Calculated properties

[r2SCAN meta-GGA] CoFe4Ni15 [P4/mmm, No. 123], [110] axis strained uniaxially by -2%: total magnetic moment per atom = 1.3 μB per atom
[DFT (PBEsol)] FePbGe [P42/mcm]: total magnetic moment per atom = 0.6 μB per atom
[r2SCAN meta-GGA] MnCu3Te4 [P-43m]: total magnetic moment per atom = 0.4 μB per atom
[DFT (PBEsol)] MoO8Ti2Zr [P422, No. 89], pressurized to 4.5 GPa: total magnetic moment per atom = 0.2 μB per atom